Simulation summary

* ZnSc2Se4 (Fd-3m), carriers: electrons, level: amset, length: 16, thickness: 5, oxide: 1, gates: 2, supply: 0.7, off: -8: r2SCAN (remark: with a gap too narrow to bar tunnelling) NMOS subthreshold slope 71 mV per decade, DIBL of the nFET 62 mV/V